Compound; Space group; Case; Method; Remark; Result
SnGeS2; Pmc21; (010) surface; r²SCAN+rVV10; -; surface energy γ 0.4 J m-2
Sr2BiVO6; No. 36; -; r2SCAN meta-GGA; -; "ρ 5.33 g/cm3; ΔE vs. competing phases -1 meV/atom; E_coh per atom 5.44 eV/atom"
TiPdGe; No. 62; -; r2SCAN meta-GGA; -; formation energy per atom -0.7 eV/atom
AgSnSe2 (silver tin diselenide); No. 166; (10-11) surface plane; RPBE; -; surface energy γ 0.1 J m-2
Rb2Pd3S4; No. 70; (001) surface plane; r2SCAN meta-GGA; -; IP 3.8 eV
Y4Ag3In; No. 166; -; r2SCAN meta-GGA; -; "ρ 6.70 g/cm3; ΔE vs. competing phases 7 meV/atom; E_coh per atom 3.85 eV/atom; total DOS at the Fermi energy 0.72 per eV per atom"
rhombohedral perovskite LAO; -; -; HSE06 hybrid DFT; -; "N_v*K* (electrons, HSE06) 2; minimum eigenvalue of the electron effective mass tensor at the HSE06 level 0.58 m₀; largest principal electron effective mass (HSE06) 0.59 m₀; smallest HSE06 direct gap between the first and second conduction bands near the band edge 0.00 eV; assured HSE06 conduction-band complexity factor 2; assured electron density-of-states effective mass (HSE06) 0.92 m₀"
CaYAlO4 (CALYO); No. 107; -; r2SCAN meta-GGA; -; optical dielectric constant calculated with r2SCAN 3.82
Gd3CuO6; No. 36; (110) surface plane; r²SCAN+U; -; surface energy γ 1.1 J m-2
Mg2ZrIr3; Cmmm; (132) surface; DFT (PBEsol); -; work function φ 4.4 eV
Ba7Pb(O2)8; No. 107; -; PBE0; -; formation energy per atom -1.7 eV/atom
KLiMgTe2; No. 156; -; HSE06 hybrid DFT; -; calculated VBM–CBM gap 2.6 eV
LaPrCr2O6; Pmc21; -; r²SCAN+rVV10; 4f moments left out; "site magnetic moment (max.) 2.32 μB; magnetization 0.00 T; energy of the lowest non-ferromagnetic order relative to the ferromagnetic state -76 meV per magnetic atom"
wurtzite-stannite Cu2CdGeS4; Pmn21; -; r²SCAN+rVV10; -; E_form of the lowest-energy stoichiometric antisite pair 0.37 eV
HfTa2Te6; No. 12; (20-1) surface plane; vdW-DF-cx; -; surface energy γ 0.2 J m-2
InGa2AlO6; No. 15; (110) surface plane; HSE06, as a correction to r²SCAN; about 0.4 eV more on a face of like energy; "E_vac − E_C (HSE06) 4.08 eV; HSE06 ionization potential 7.90 eV"